First-principles data

H4 Li1 V1 (I4$_1$md, #109) was studied in DFT (r2SCAN) (remark: not the ground state), where its calculated band gap equals 0.44 eV. Hf1 O6 Pb2 Ti1 (Amm2, #38) was studied in hybrid DFT (HSE06) (remark: doubtful: the step to a band edge, which was taken from another method's bands, may not hold here), where its calculated band gap equals 3.62 eV.